r2SCAN predicts that a Zn atom (bonded to 4 O; 3.86 Å from the defect) at an O vacancy holding two H (charge +2; as one H on metal and a hydroxyl; the missing O was bonded to 4 In; nearest metals In at 2.3 Å, In at 2.3 Å, In at 2.3 Å, In at 2.6 Å and Ga at 3.6 Å) in low-density non-crystalline InGaZnO4 (mass density 5.53 g/cm³) (remark: such values missed their lab check; a learned potential made the glass; the sign means little, as η is near 1) has a nuclear quadrupole coupling constant C_Q of ⁶⁷Zn of -21.0 MHz and a quadrupolar asymmetry parameter ηQ of 0.94.

LAK on r²SCAN geometries gives a Zn atom (bonded to 5 O; to 4 O without the defect; 2.99 Å from the defect) at an O vacancy holding one H (charge -1; as H on metal; the missing O was bonded to 2 In, 1 Ga and 1 Zn; nearest metals In at 2.1 Å, Zn at 2.1 Å, Ga at 2.1 Å, In at 2.2 Å and Zn at 3.3 Å) in a-In–Ga–Zn–O with cation ratio In:Ga:Zn = 2:1:3 (remark: such values missed their lab check; a learned potential made the glass; metals trap two of the electrons, and in HSE06 such forms are almost never as stable as charge +1; includes a lasting rearrangement of the glass) a nuclear quadrupole coupling constant C_Q of ⁶⁷Zn of -23.0 MHz.